Calculated properties

Calculations on a surface Hf atom (bonded to 5 O and F, and to Cl of the adsorbate; 3.3 Å below the adsorbate-free surface's top heavy atom) beside intact adsorbed BCl3 on am-HfO₂ with a surface F concentration of 6.7 at./nm² (coverage 0.84 per nm²) with r2SCAN ΔSCF on r2SCAN+rVV10 geometries (remark: its lab check passed, but had no case like this; one small patch, and a learned potential made the glass; the surface is metastable, as it has a lower form; its calibration, in a metal, may not carry over; less sure for a transition metal in a compound) yield a core-level Hf 4f7/2 binding energy (from the vacuum level of the adsorbate-free surface, calibrated to one measured line) of 22.72 eV.